r2SCAN+rVV10 predicts that zinc chloride [R-3m] has a largest normal-mode wavenumber at the simulation cell's Brillouin-zone center of 266.8 1/cm.
DFT-PBEsol gives Sc2AgTiN4 [P-6m2] (-1% biaxial strain in the (0001) plane) a unit-cell parameter a of 3.542 Å, a c of 9.259 Å, a density ρ of 4.981 g/cm^3, a mean nearest-neighbour distance of 2.034 Å, a smallest first-neighbour distance of silver of 2.045 Å and a longest Ag bond length in the first coordination shell of 2.045 Å.